Formula & Symmetry & Case & Functional & Remark & Result \\
\hline
CuScZrSe4 & Imma & - & r2SCAN + spin-orbit coupling & The undoped crystal's own electrons and holes change the coefficient by 10 μV/K or more up to 10¹⁹ per cm³ at 300 K, up to 10²⁰ at 600 K and up to 10²⁰ at 900 K, and the second set's often at heavier doping and lower temperature too. Those values, of which some even have their sign reversed, hang on the overlap, and on giving electrons and holes the same relaxation time. r2SCAN can close a real gap. HSE06 gives these bands a gap of 0.31 eV & Seebeck coefficient Sa of the undoped material at 300 K 26 μV K⁻¹; Seebeck coefficient Sa of the undoped material at 600 K 15 μV K⁻¹; Seebeck coefficient Sa of the undoped material at 900 K -8 μV K⁻¹; intrinsic Sbb(300 K) -57 μV K⁻¹; intrinsic Sbb(600 K) -33 μV K⁻¹; intrinsic Sbb(900 K) -21 μV K⁻¹ \\
ClKO4 & Pnma, no. 62 & - & r2SCAN & - & cV(298 K) 0.736 J g⁻¹ K⁻¹ \\
massicot (OPb) & - & Pb 4f XPS peak, reference: lead, in space group 225 & r2SCAN & - & binding energy with respect to the top of the valence band 136.21 eV; core-level binding energy shift -0.69 eV; core-level binding energy shift due to initial-state effects -2.03 eV; final-state screening contribution to the chemical shift 1.34 eV \\
Ca2KRbSb2 & P4mm, no. 99 & - & r2SCAN+rVV10 & - & square root of the c-axis mean-square displacement (MSD) of Rb at 298 K 0.151 Å; Rb RMS displacement ⊥ c at 298 K 0.194 Å; square root of the c-axis mean-square displacement (MSD) of K at 298 K 0.164 Å; K RMS displacement ⊥ c at 298 K 0.232 Å; square root of the c-axis mean-square displacement (MSD) of Ca at 298 K 0.146 Å; Ca RMS displacement ⊥ c at 298 K 0.115 Å \\